Calculated properties

the sixth transition state in the aqueous cleavage of the Si-N bond of Si(NH2)2F-NH2 (a cluster model of silicon nitride) by acid hydrolysis with H3O⁺, 3 further explicit waters, etchant at 1 mol/L, associative path; at this point: Si-N breaks by B3LYP-D4/C-PCM -> Si–N distance to the leaving group 2.837 Å, imaginary frequency magnitude 150 cm⁻¹
an isolated pair of neutral Cu and Pt atoms, lowest electronic state found, head-on collision, by centre-of-mass energy by scalar-relativistic PBE0 (remark: not checked against measurements; lacks spin-orbit coupling, which matters here) -> r_min at 1 eV 1.796 Å, r_min at 3 eV 1.713 Å, r_min at 10 eV 1.554 Å, r_min at 30 eV 1.352 Å, r_min at 100 eV 1.102 Å
prereaction complex for gas-phase formation of Nb(CH₃O)I₄ and HI from NbI₅ and CH₃OH by protonolysis, singlet by r2SCAN-D4//ωB97X-D3(BJ) (remark: not checked against measurements) -> ΔH(298 K) relative to separated reactants -61.1 kJ/mol
4H-silicon carbide, hydrogen in an interstitial position (Hᵢ), net spin 0 μB at charge +1 and 1 μB at charge 0 by r2SCAN (remark: one charge is never the lowest (negative U); this method missed its lab check) -> ε(0/+) − Ev 1.89 eV, Ec − ε(0/+) 0.72 eV
bare Si(100) slab with p(2×2) dimer buckling, S atom (bonded to H and C, and to Si of the surface) of intact adsorbed MeSH, coverage 0.85 per nm² by PBEsol ΔSCF on r2SCAN+rVV10 geometries (remark: not checked against measurements; at best metastable, as a reacted form is lower) -> core-level S 2p3/2 binding-energy shift (relative to S bonded to H and C in gaseous MeSH) -0.23 eV
amorphous-phase InGaZnO₄, O atom (neighbours Zn at 1.86 Å (which has 3 O), In at 2.04 Å (5 O), In at 2.10 Å (5 O); 3.3 Å from the defect) at an O vacancy (charge +2; the missing O was bonded to 2 In and 1 Ga; nearest metals In at 2.3 Å, Ga at 2.9 Å, In at 3.0 Å, Ga at 3.7 Å and Ga at 3.8 Å) by LAK on r2SCAN geometries (remark: such values missed their lab check; a learned potential made the glass) -> ¹⁷O quadrupolar coupling constant C_Q 4.23 MHz, EFG tensor asymmetry 0.05
hexagonal LuNiAl in P6̄2m, r2SCAN structure by LAK -> Fermi velocity averaged over the Fermi surface 4.81 ×10⁵ m/s
a bilayer of WSSe (S-W-Se from the bottom) on WSe2 in AbA CaC stacking, sites lettered from the bottom, anions in capitals, strained to a common lattice by r2SCAN+rVV10 (remark: not checked against measurements) -> energy measured from that of the AbA BcB registry 5.64 meV per unit cell, interlayer spacing d (between the facing atomic planes) 3.205 Å, change in electrostatic potential from the bottom vacuum to the top vacuum 697.6 mV, interlayer shear mode frequency in the rigid-layer approximation 14.0 cm⁻¹, out-of-plane rigid-layer mode frequency 25.9 cm⁻¹, electron transfer from the bottom layer to the top layer 0.36 ×10¹² cm⁻²
gas-phase dissociative electron attachment e⁻ + GeH2MeCl → GeH2Cl⁻ + CH3 by CCSD(T)//ωB97X-D3(BJ) (remark: not checked against measurements) -> thermochemical onset at 0 K 1.10 eV
*SiHBr → *SiBr + *H on t-MoSi₂(112) (tetragonal phase, Si-terminated) by harmonic transition-state theory on rev-vdW-DF2 (remark: this method missed its lab check on barriers; the barrier may be too low, as DFT didn't follow the whole path) -> log10 of the rate constant of the forward reaction in s⁻¹ at 200 °C 7.1, log10 of the rate constant of the forward reaction in s⁻¹ at 300 °C 8.1, log10 of the rate constant of the forward reaction in s⁻¹ at 400 °C 8.8
aqueous cleavage of the Si-Si bond of Si(NH2)3-SiH3 (a cluster model of silicon-rich nitride) by HF, 3 further explicit waters, etchant at 1 mol/L, associative path by ωB97M-V/SMD//B3LYP-D4 (remark: this method missed its lab check) -> Gibbs energy change ΔG for forming the prereaction complex from the separated reactants at 25 °C 5.3 kJ/mol, Gibbs energy of activation Δ‡G for TS1 measured from the isolated reactants (formation of the Si-O bond, 25 °C) 21.3 kJ/mol, relative free energy ΔG of the adduct IM1 at 25 °C (separated reactants taken as zero) -1.1 kJ/mol, relative Gibbs energy of TS2 (2 H transfers, 25 °C, separated reactants = 0) 16.8 kJ/mol, Gibbs free energy change from the separated reactants to the second intermediate, an adduct, at 25 °C -7.1 kJ/mol, G_rel of the 3rd TS (2 H transfers, T = 25 °C, separated reactants as reference) 4.8 kJ/mol
tetragonal LuAg₄ in I4/m, r2SCAN structure by r2SCAN + Boltzmann transport with a constant mean free path (remark: not checked against measurements) -> transverse Lorentz-force magnetoresistance Δρ/ρ (mean over three axes, B × MFP = 100 T nm) 1.1 %, transverse Lorentz-force magnetoresistance Δρ/ρ (mean over three axes, B × MFP = 1000 T nm) 32 %, longitudinal orbital MR (three-axis average, field × mean free path = 100 T nm) 0.73 %, longitudinal orbital MR (three-axis average, field × mean free path = 1000 T nm) 19 %